Simulation summary

With r2SCAN+U+rVV10, we obtain for the (021) surface of monoclinic La4 O8 Sn1 in C2/m a surface energy γ of 0.96 J m⁻².
Calculations on the (0001) surface of 1T-TiTe2 in P-3m1 with vdW-DF3-opt2 yield a surface energy γ of 0.23 J m⁻².
Calculations on the (111) surface of double perovskite lanthanum magnesium titanate with r2SCAN (remark: perhaps lowered by a distortion) yield a surface energy γ of 1.21 J m⁻².
Calculations on the (0001) surface of Ti3Ga2C2 in R-3m with r2SCAN yield a surface energy γ of 0.90 J m⁻².
Calculations on the (001) surface of HfVIr in Imma with r2SCAN yield a surface energy γ of 2.72 J m⁻².
With r2SCAN, we obtain for the (10-13) surface of W5N6 in P63/mcm a surface energy γ of 2.79 J m⁻².
With r2SCAN+rVV10, we obtain for the (11-1) surface of LiGe2As3 in Cc a surface energy γ of 0.66 J m⁻².
With r2SCAN+U, we obtain for the (001) surface of Mg24Zn4Ni3GeO32 in I4/mmm a surface energy γ of 0.92 J m⁻².
Calculations on the (410) surface of orthorhombic As1 Cu1 Mg1 in Pnma with r2SCAN yield a surface energy γ of 0.65 J m⁻².
Calculations on the (021) surface of orthorhombic Fe14 Mn1 Si1 in Cmmm with r2SCAN yield a surface energy γ of 2.32 J m⁻².
Calculations on the (0001) surface of 4H-gallium monoselenide with r2SCAN+rVV10 yield a surface energy γ of 0.13 J m⁻².
Calculations on the (3-2-12) surface of Pd20Te7 in R-3 with r2SCAN yield a surface energy γ of 0.88 J m⁻².
With r2SCAN+U+rVV10, we obtain for the (010) surface of triclinic Cr1 O14 P4 V1 in P1 (remark: may be polar) a surface energy γ of 0.91 J m⁻².
With r2SCAN+rVV10, we obtain for the (20-1) surface of monoclinic Ag8 Cd3 Ge4 Hf1 Se4 Te12 in Cm (remark: perhaps lowered by a distortion) a surface energy γ of 0.35 J m⁻².
With r2SCAN, we obtain for the (102) surface of orthorhombic B4 Mo3 Ti3 in Amm2 a surface energy γ of 3.31 J m⁻².
With r2SCAN, we obtain for the (011) surface of orthorhombic Cs1 Cu1 Se4 in P212121 a surface energy γ of 0.16 J m⁻².
Calculations on the (001) surface of orthorhombic As4 Ca3 Pd4 in Pmmm with r2SCAN yield a surface energy γ of 1.01 J m⁻².
Calculations on the (100) surface of Zr3TiSn4O12 in Pm with r2SCAN yield a surface energy γ of 0.68 J m⁻².
With r2SCAN, we obtain for the (001) surface of MgSnAsP in Cc a surface energy γ of 0.81 J m⁻².
With r2SCAN, we obtain for the (11-20) surface of ZrTiAl in P63/mmc a surface energy γ of 1.75 J m⁻².
With r2SCAN+rVV10, we obtain for the (110) surface of orthorhombic ordered CdTe0.2Se0.8 in Imm2 a surface energy γ of 0.59 J m⁻².
Calculations on the (001) surface of orthorhombic As1 P1 Sn1 Zn1 in I212121 with r2SCAN yield a surface energy γ of 0.74 J m⁻².
Calculations on the (210) surface of orthorhombic Sc1 Si1 W1 in Pnma with r2SCAN yield a surface energy γ of 2.13 J m⁻².
Calculations on the (01-12) surface of A7 elemental antimony with r2SCAN+D4 yield a surface energy γ of 0.40 J m⁻².
With r2SCAN+rVV10, we obtain for the (221) surface of tetragonal Sb1 Sc1 Zr2 in P42/mmc a surface energy γ of 1.53 J m⁻².
Calculations on the (110) surface of RbBePO4 in Pna21 with r2SCAN yield a surface energy γ of 0.55 J m⁻².
With r2SCAN, we obtain for the (101) surface of monoclinic Cd2 Li2 O3 in C2/m a surface energy γ of 0.59 J m⁻².
With r2SCAN+rVV10, we obtain for the (100) surface of Ca2ZnAsN in P4/mmm a surface energy γ of 1.00 J m⁻².
Calculations on the (130) surface of orthorhombic Ba1 Li1 Te3 Y1 in Cmcm with r2SCAN+rVV10 yield a surface energy γ of 0.48 J m⁻².
With r2SCAN, we obtain for the (211) surface of Zr2Ru5SiB2 in P4/mbm a surface energy γ of 2.73 J m⁻².
With r2SCAN, we obtain for the (20-1) surface of monoclinic Co1 Rh1 Y3 in P21/m (remark: perhaps lowered by a distortion) a surface energy γ of 1.15 J m⁻².
With r2SCAN, we obtain for the (110) surface of orthorhombic Al1 Hf1 Mo1 in Cmcm a surface energy γ of 2.27 J m⁻².